Simulation summary

GdYCu2O4 (gadolinium yttrium copper oxide) (P-3m1) / DFT (r2SCAN) / me* 0.96 mₑ
AgPd2S3 (silver palladium sulfide) (P-3m1) / DFT (r2SCAN) / me* 0.21 mₑ
C12H12Br6N6Re (P-1) / r2SCAN+rVV10 / me* 21.00 mₑ
intermetallic Hf2Ni2GaBi (I-42d) / DFT (r2SCAN) / me* 0.59 mₑ
orthorhombic sodium perchlorate / DFT (r2SCAN) / me* 0.62 mₑ
CaBi2O5 (calcium bismuth oxide) (Pbca) / DFT (r2SCAN) / me* 0.60 mₑ
Na2Sn(BO3)2 (R-3) / DFT (r2SCAN) / me* 0.52 mₑ
Mn3FeCr2(PO4)6 (P1) / r2SCAN+U / me* 2.40 mₑ